{"compound": "(11-20)-oriented LaMnSbO6 surface", "space_group": "P312", "system": "7.7 Å slab", "method": "PBEsol", "E_vac − E_CBM [eV]": 4.86}
{"compound": "(100)-oriented LiBaGaP2 surface", "space_group": "C2/m", "system": "21.6 Å slab", "method": "HSE12", "E_vac − E_CBM [eV]": 2.33}
{"compound": "SnSi6C", "space_group": "Cm", "system": "(010) surface, 5.5 Å film", "method": "PBEsol", "E_vac − E_CBM [eV]": 4.82}
{"compound": "(100)-oriented AgIBr2 surface", "space_group": "C2/m", "system": "3.7 Å slab", "method": "HSE06", "E_vac − E_CBM [eV]": 4.25}
{"compound": "(0001)-oriented Mg3BN3 surface", "space_group": "P6_3/m", "system": "8.9 Å slab", "method": "r²SCAN+D4", "E_vac − E_CBM [eV]": 2.55}
{"compound": "(100)-oriented ZnInNO surface", "space_group": "Pca2_1", "system": "14.7 Å slab", "method": "r²SCAN+D3(BJ)-ATM", "E_vac − E_CBM [eV]": 4.89}
{"compound": "H2P2ZrO6", "space_group": "P-3", "system": "2D sheet, 1-layer", "method": "r²SCAN+D3(BJ)", "E_vac − E_CBM [eV]": 1.80}
{"compound": "MgBrAt", "space_group": "C2/m", "system": "2D sheet, 1-layer", "method": "rVV10", "E_vac − E_CBM [eV]": 3.10}
{"compound": "(11-20)-oriented YScCTe surface", "space_group": "P6_3mc", "system": "3.7 Å slab", "method": "PBEsol", "E_vac − E_CBM [eV]": 2.69}
{"compound": "(010)-oriented RbAg2Cl3 surface", "space_group": "Immm", "system": "8.2 Å slab", "method": "HSE06", "E_vac − E_CBM [eV]": 2.95}
{"compound": "(001)-oriented AgNO3 surface", "space_group": "P2_12_12", "system": "15.3 Å slab", "method": "r²SCAN+SOC", "E_vac − E_CBM [eV]": 4.22}
{"compound": "InGa5Se2S4", "space_group": "Cm", "system": "2D sheet, 1-layer", "method": "TASK", "remark": "doubtful", "E_vac − E_CBM [eV]": 3.19}
{"compound": "(100)-oriented Ba2SnBi2 surface", "space_group": "Cmc2_1", "system": "7.0 Å slab", "method": "HSE06", "remark": "doubtful", "E_vac − E_CBM [eV]": 2.66}
{"compound": "(001)-oriented ordered Mg0.2Cd0.8O surface", "space_group": "I4/m", "system": "9.2 Å slab", "method": "r²SCAN+D3(BJ)", "E_vac − E_CBM [eV]": 4.17}
{"compound": "PbB2Se4", "space_group": "I422", "system": "(100) surface, 3.7 Å film", "method": "HSE06", "E_vac − E_CBM [eV]": 4.26}
{"compound": "Pd2GeO6", "system": "Vac_{O} (q = 0) (next to 1 Ge and 2 Pd) in a sheet, cell size N_atoms = 27", "method": "HISS", "remark": "doubtful", "E_vac − E_CBM [eV]": 6.80}